DFT results

compound  case  method  remark  Δd_1,2/d_bulk (cation layers counted from the positive-polarization face) [%]  Δd_2,3/d_bulk (cation layers counted from the positive-polarization face) [%]  Δd_3,4/d_bulk (cation layers counted from the positive-polarization face) [%]  Δd_4,5/d_bulk (cation layers counted from the positive-polarization face) [%]  Δd_5,6/d_bulk (cation layers counted from the positive-polarization face) [%]  Δd_6,7/d_bulk (cation layers counted from the positive-polarization face) [%]
substrate-free Hf0.5Zr0.5O2 film with a thickness of 8 cation layers, cut parallel to the (101) plane of the polar Pca21 crystal  polar axis c, Hf and Zr in alternate planes, at +1.5% biaxial strain, with 1 × (OH⁻ added on the positive face and H⁺ added on the negative face) per 38 Å² cell  r²SCAN+rVV10  not checked against measurements  -23.1  8.9  -2.5  1.7  -2.2  5.5